Simulation summary

According to hybrid DFT (HSE06), hexagonal Pt1 Sc1 Sn1 (No. 186) (remark: doubtful: it includes the strain energy of another functional's geometry) has a ΔH_f of -1.11 eV/atom. At the DFT (r2SCAN) level, orthorhombic Ag6 Al6 La1 Y2 (No. 69) shows a ΔH_f of -0.33 eV/atom. According to DFT (r2SCAN), AgGeSiP3 (Cm) has a ΔH_f of -0.08 eV/atom. At the SevenNet-0 (machine-learned potential) level, tetragonal Ag2 Rh1 Zr1 (No. 139) shows a ΔH_f of -0.31 eV/atom. According to DFT (LDA), 6H-barium ruthenate (remark: doubtful: it includes the strain energy of another functional's geometry) has a ΔH_f of -2.22 eV/atom. According to PET-OMAD-S (machine-learned potential), monoclinic Al2 Ga1 N2 P1 (No. 8) has a ΔH_f of -0.68 eV/atom. At the r2SCAN+rVV10 level, tetragonal Cu1 H2 Ti2 (No. 139) shows a ΔH_f of -0.35 eV/atom. According to DFT (r2SCAN), tetragonal Ag5 Au4 (No. 139) has a ΔH_f of -0.07 eV/atom. At the DFT-PBEsol level, rhombohedral Ba1 I6 In1 Sr1 Tl1 (No. 146) shows a ΔH_f of -1.40 eV/atom. According to hybrid DFT (HSE06), hexagonal Pt1 Sr1 Zn1 (No. 194) (remark: doubtful: it includes the strain energy of another functional's geometry) has a ΔH_f of -0.74 eV/atom. According to DFT (r2SCAN), La4SnSe3 (I4/mmm) has a ΔH_f of -1.95 eV/atom. At the DFT-PBEsol level, tetragonal Cu1 Li1 O2 Sr1 (No. 115) shows a ΔH_f of -1.74 eV/atom. At the N12 level, tetragonal O1 P1 Rh1 Y1 (No. 129) (remark: doubtful: it includes the strain energy of another functional's geometry) shows a ΔH_f of -2.06 eV/atom. According to r2SCAN+D3(BJ)-ATM, monoclinic As1 In6 P5 (No. 5) has a ΔH_f of -0.37 eV/atom. According to DFT-PBEsol, Rh4NiPdZn6 (I4/mmm) has a ΔH_f of -0.40 eV/atom. At the MACE-MPA-0 (machine-learned potential) level, monoclinic Hf1 Te6 V1 Zr1 (No. 8) (remark: doubtful: it includes the strain energy of another functional's geometry) shows a ΔH_f of -0.67 eV/atom. According to PET-OMat-S (machine-learned potential), W3MoN4 (Pmn21) has a ΔH_f of -0.26 eV/atom. According to SevenNet-0 (machine-learned potential), tetragonal Bi1 Ca2 F1 (No. 129) has a ΔH_f of -1.91 eV/atom. According to DFT-PBEsol, Rb5TlCl2Br4 (Cm) has a ΔH_f of -1.74 eV/atom. At the DFT-PBEsol level, Ca3ZrPd4 (P4/mmm) shows a ΔH_f of -0.64 eV/atom. At the r2SCAN+SOC level, rhombohedral Cd1 Ga1 Sb1 Se1 (No. 160) (remark: doubtful: it includes the strain energy of another functional's geometry) shows a ΔH_f of -0.48 eV/atom. At the BEEF-vdW level, monoclinic ordered In0.5Al0.5P0.25Sb0.75 (No. 8) (remark: doubtful: it includes the strain energy of another functional's geometry) shows a ΔH_f of -0.15 eV/atom. According to PET-OMAD-S (machine-learned potential), tetragonal Hf1 In1 Nb1 (No. 107) has a ΔH_f of -0.06 eV/atom. At the SOGGA11 level, trigonal Br6 Hg1 In1 Tl1 (No. 149) (remark: doubtful: it relaxed to a cell whose proportions differ from the given one's by over 8%) shows a ΔH_f of -0.76 eV/atom.